First-principles data

substitutional P at the Σ5(310)[001] symmetric tilt grain boundary in fcc Cu, 40-site bicrystal (narrowest width 3.6 Å, GBs 12 Å apart) with one P per 0.20 nm² of GB, stretched normal to the GB plane at 0 K with the lateral cell vectors frozen, strain defined with respect to the clean GB cell's length
functional: DFT-r2SCAN
distance between the Cu-Cu neighbours that the load stretches most (at the highest stress): 3.35 Å
radius of the largest void, to the nearest nucleus (at the highest stress): 2.2 Å
largest lateral slip between neighbouring atoms (at the highest stress): 0.3 Å